DFT results

| Formula | Space group | System | Functional | Result |
|---|---|---|---|---|
| AlCoCuNi | #216 | (110) face, 4.0 Å thick film | DFT-PBEsol | mean distance to the nearest neighbour 2.418 Å; distance between the film's outermost nuclei 2.413 Å; shortest distance between two atoms 2.414 Å |
| Bi<sub>3</sub>InSe<sub>6</sub> | #11 | - | hybrid DFT (HSE06) | formation energy -0.4 eV/atom |